Compound & Symmetry & System & measured & Functional & Result \\
\hline
InSr$_{3}$ & No. 225 & - & - & r²SCAN & crystal density 3.92 g/cc; ΔE vs. competing phases 157 meV/atom; crystal binding energy relative to isolated atoms 2.13 eV atom⁻¹; electronic density of states at the Fermi level N(E$_{F}$) 0.68 per eV per atom \\
TlTa12S8 & C2 & - & - & r²SCAN & crystal density 10.00 g/cc; ΔE vs. competing phases 33 meV/atom; crystal binding energy relative to isolated atoms 6.58 eV atom⁻¹; electronic density of states at the Fermi level N(E$_{F}$) 0.27 per eV per atom \\
O$_{13}$Sb$_{4}$W$_{2}$ & No. 1 & - & - & r2SCAN+U & crystal density 6.91 g/cc; ΔE vs. competing phases 82 meV/atom \\
I$_{4}$Nb$_{2}$SeTe$_{3}$ & No. 1 & - & - & r2SCAN+rVV10 & crystal density 5.83 g/cc; ΔE vs. competing phases 26 meV/atom; crystal binding energy relative to isolated atoms 3.49 eV atom⁻¹ \\
NaBiS$_{2}$ (sodium bismuth disulfide) & No. 166 & - & - & r²SCAN & crystal density 5.13 g/cc; ΔE vs. competing phases -98 meV/atom \\
H$_{2}$O$_{4}$Pb$_{3}$ & No. 161 & - & H2O4Pb3 (P-421c): density = 7.592 g/cm³ (given as specific gravity) & vdW-DF-cx & crystal density 7.25 g/cc; ΔE vs. competing phases 15 meV/atom \\
Zn$_{3}$V$_{2}$O$_{8}$ (trizinc divanadate) & No. 212 & - & Zn3V2O8 (Cmce): density = 5000 kg/m³ & r²SCAN & crystal density 4.91 g/cc; ΔE vs. competing phases 14 meV/atom; crystal binding energy relative to isolated atoms 4.94 eV atom⁻¹ \\
Hf3Pt & Pm-3n & - & - & r²SCAN & crystal density 15.59 g/cc; ΔE vs. competing phases 75 meV/atom; crystal binding energy relative to isolated atoms 6.75 eV atom⁻¹; electronic density of states at the Fermi level N(E$_{F}$) 1.16 per eV per atom \\
GaHNi$_{16}$Si$_{31}$ & No. 160 & no spin & - & r²SCAN & crystal density 4.99 g/cc; crystal binding energy relative to isolated atoms 4.89 eV atom⁻¹; electronic density of states at the Fermi level N(E$_{F}$) 0.233 per eV per atom \\
Au$_{2}$O$_{6}$SnW & No. 5 & - & - & r²SCAN & crystal density 8.21 g/cc; ΔE vs. competing phases 181 meV/atom; crystal binding energy relative to isolated atoms 4.84 eV atom⁻¹ \\
GeSe$_{2}$Sn & No. 160 & - & - & optB86b-vdW & crystal density 5.78 g/cc; ΔE vs. competing phases 18 meV/atom \\
SbSe$_{2}$ & No. 12 & - & - & r2SCAN+D4 & crystal density 5.58 g/cc; ΔE vs. competing phases -1 meV/atom \\
Al$_{3}$CrN$_{12}$Ta$_{3}$Zn$_{5}$ & No. 7 & - & - & r²SCAN & crystal density 6.73 g/cc; ΔE vs. competing phases 63 meV/atom; crystal binding energy relative to isolated atoms 5.20 eV atom⁻¹ \\
MgPt$_{8}$ & No. 139 & - & - & r²SCAN & crystal density 19.23 g/cc; ΔE vs. competing phases 16 meV/atom; crystal binding energy relative to isolated atoms 5.53 eV atom⁻¹; electronic density of states at the Fermi level N(E$_{F}$) 0.91 per eV per atom \\
C$_{6}$Ge$_{2}$W$_{2}$Zr$_{5}$ & No. 194 & - & - & r²SCAN & crystal density 8.44 g/cc; ΔE vs. competing phases 92 meV/atom; crystal binding energy relative to isolated atoms 7.13 eV atom⁻¹; electronic density of states at the Fermi level N(E$_{F}$) 0.44 per eV per atom \\
LuAl23B48 & R-3m & - & - & GGA-PBEsol & crystal density 3.53 g/cc; ΔE vs. competing phases 17 meV/atom; electronic density of states at the Fermi level N(E$_{F}$) 0.13 per eV per atom \\
Au2NiAl & P4mm & - & - & r²SCAN & crystal density 13.53 g/cc; ΔE vs. competing phases 62 meV/atom; crystal binding energy relative to isolated atoms 4.05 eV atom⁻¹; electronic density of states at the Fermi level N(E$_{F}$) 0.34 per eV per atom \\
Al$_{8}$GaN$_{9}$ & No. 156 & - & - & r²SCAN & crystal density 3.61 g/cc; ΔE vs. competing phases 3 meV/atom; crystal binding energy relative to isolated atoms 5.67 eV atom⁻¹ \\
PdAuAl & P-62m & - & - & r2SCAN+rVV10 & crystal density 12.01 g/cc; crystal binding energy relative to isolated atoms 4.62 eV atom⁻¹; electronic density of states at the Fermi level N(E$_{F}$) 0.181 per eV per atom \\
WMoPt4 & Pmmm & - & - & r²SCAN & crystal density 19.38 g/cc; ΔE vs. competing phases 0 meV/atom; crystal binding energy relative to isolated atoms 6.42 eV atom⁻¹; electronic density of states at the Fermi level N(E$_{F}$) 0.57 per eV per atom \\
Hf$_{4}$NaSr$_{2}$Zn$_{12}$ & No. 160 & - & - & r2SCAN+rVV10 & crystal density 7.27 g/cc; ΔE vs. competing phases 33 meV/atom; crystal binding energy relative to isolated atoms 2.98 eV atom⁻¹; electronic density of states at the Fermi level N(E$_{F}$) 0.36 per eV per atom \\
TiAl3-type Pd3In & I4/mmm & - & - & r2SCAN+rVV10 & crystal density 11.43 g/cc; crystal binding energy relative to isolated atoms 4.50 eV atom⁻¹; electronic density of states at the Fermi level N(E$_{F}$) 0.336 per eV per atom \\
HHf$_{20}$KTe$_{8}$ & No. 1 & - & - & r2SCAN+rVV10 & crystal density 10.48 g/cc; ΔE vs. competing phases 28 meV/atom; crystal binding energy relative to isolated atoms 5.74 eV atom⁻¹; electronic density of states at the Fermi level N(E$_{F}$) 0.46 per eV per atom \\
K$_{16}$O$_{9}$ & No. 139 & - & - & r²SCAN & crystal density 2.38 g/cc; crystal binding energy relative to isolated atoms 2.70 eV atom⁻¹ \\